monoclinic Ta3Nb4N7 (C2/m, no. 12) (at p = 3 GPa) was studied in PET-OMAD-S (machine-learned potential), where its average volume per atom equals 10.4 A^3/atom.
Within GGA-PBEsol, cubic PbF2 (plumbous fluoride) (Fm-3m, no. 225) ((001) plane strained biaxially by -1.2%) (remark: doubtful) is found to have a m_h* (harmonic average over directions) of 3.917 m0.